DFT (PBEsol) predicts that monoclinic SnSi2O6 (C2/c, monoclinic) (+1% (100) biaxial strain, out-of-plane dimension fixed) has a ΔE vs. the undeformed cell of 1.560 meV atom⁻¹ and a mean biaxial stress (tension positive) of 2.506 GPa.
r2SCAN meta-GGA predicts that rhombohedral Na5F3Cl2 (R-3m, rhombohedral) (at 3 gigapascals) has a calculated band gap Eg of 5.0 eV.